Within r²SCAN, orthorhombic Al1 La2 Ni9 (Cmmm) is found to have an average net Bader charge per La atom of 1.42 e, an average net Bader charge per Ni atom of -0.50 e and an average net Bader charge per Al atom of 1.64 e.